First-principles data

* Mo6GeSi [Pm-3]: PET-MAD-S 1.6 (machine-learned potential) bulk modulus B_0 211 GPa
* Ca3SiO [Imma]: PET-MAD-S 1.6 (machine-learned potential) minimum optical phonon frequency ω_min at the Γ point (imaginary modes negative) -29.38 1/cm
* LaInF6 [Fm-3m]: HSE06 hybrid DFT (remark: without LO-TO splitting) maximum zone-center phonon frequency (no LO-TO splitting) 589 1/cm
* LuSc3S4F4 [I4mm]: r2SCAN meta-GGA (remark: doubtful) one-third of the trace of the high-frequency dielectric tensor 6.971, directionally averaged long-wavelength refractive index 2.640
* InGa2AsSb2 [P3m1], biaxially strained by -2.4% in the (0001) plane: SevenNet-0 (machine-learned potential) average volume per atom 29.1 Å³ per atom
* CoNi3Cu2In2 [Fmmm]: r2SCAN meta-GGA average distance from Co to its 12 nearest neighbors 2.648 Å
* Cd4Te3Se [Amm2]: DFT-LDA (remark: doubtful: it includes the strain energy of another functional's geometry) enthalpy of formation -0.31 eV atom⁻¹
* BaZnIn [C2/m]: DFT (PBEsol) lattice parameter a 11.40 Å, lattice parameter b 4.984 Å, c-axis lattice parameter 8.020 Å, density 6.347 g/cm^3, ⟨d_NN⟩ 2.968 Å, conventional unit cell angle β 133.2 deg
* Ta2AlCo5 [C222], -1.2% uniaxial strain parallel to [100]: DFT (PBEsol) minimum optical phonon frequency ω_min at the Γ point (imaginary modes negative) 87.24 1/cm
* Cu2InFeSe4 [I-42m]: PET-OMat-S (machine-learned potential) (remark: without LO-TO splitting) maximum zone-center phonon frequency (no LO-TO splitting) 250 1/cm
* CoIrGe2 [Pmn21], +2% uniaxial strain along [010], other dimensions held: HSE06 hybrid DFT (remark: doubtful: it relaxed to a cell whose proportions differ from the given one's by over 8%) minimum optical phonon frequency ω_min at the Γ point (imaginary modes negative) 84.90 1/cm
* InGaAl2P4 [P-42m]: MS0 average volume per atom 21.7 Å³ per atom
* potassium selenide (K2Se) [Fdd2]: r2SCAN meta-GGA density 2.429 g/cm^3, ⟨d_NN⟩ 3.217 Å, lattice parameter a 9.691 Å, lattice parameter b 17.69 Å, c-axis lattice parameter 5.012 Å, mean K-site bond distance (CN = 8) 3.456 Å; vs measured: K2Se (Fm-3m): density = 2.3 g/cm³
* CaMo2O5 [P21/m], +3% biaxial strain in the (100) plane, other dimensions held: TM calculated bandgap energy 0.00 eV
* TlCdInI2Br4 [C2]: r2SCAN meta-GGA lattice parameter a 7.352 Å, lattice parameter b 12.31 Å, c-axis lattice parameter 7.433 Å, density 4.974 g/cm^3, ⟨d_NN⟩ 2.831 Å, conventional unit cell angle β 94.02 deg
* Ga2Al2N3As [P3m1], pressurized to 5 GPa: DFT (PBEsol) minimum optical phonon frequency ω_min at the Γ point (imaginary modes negative) 35.06 1/cm
* LaZnSi [P-6m2]: r2SCAN meta-GGA lattice parameter a 4.210 Å, c-axis lattice parameter 4.422 Å, density 5.686 g/cm^3, ⟨d_NN⟩ 2.715 Å, min. La–1NN distance 3.286 Å, largest La–ligand distance in the first coordination shell 3.286 Å
* strontium disulfide (SrS2) [I4/mcm], pressurized to 4.5 GPa: DFT-LDA average volume per atom 20.9 Å³ per atom
* Cd3HgSb4As4 [R3m], biaxially strained by +3% in the (0001) plane: AM05 (remark: doubtful) strain-induced change in total energy 9.542 meV/atom
* Ga2Al2As3Sb [C2], biaxially strained by -3% in the (001) plane: DFT (PBEsol) strain-induced change in total energy 17.18 meV/atom, average in-plane normal stress (+ tensile, − compressive) -3.884 GPa
* MoRu4Co [R3]: DFT (PBEsol) minimum optical phonon frequency ω_min at the Γ point (imaginary modes negative) 153.4 1/cm
* cubic rubidium fluorosilicate: DFT (PBEsol) calculated lowest direct bandgap 7.274 eV
* WMo2Se2Te4 [P3m1], +1% biaxial strain in the (0001) plane: rVV10 average volume per atom 25.8 Å³ per atom
* In2B2P3As [P-4m2]: HSE06 hybrid DFT (remark: without LO-TO splitting) maximum zone-center phonon frequency (no LO-TO splitting) 679 1/cm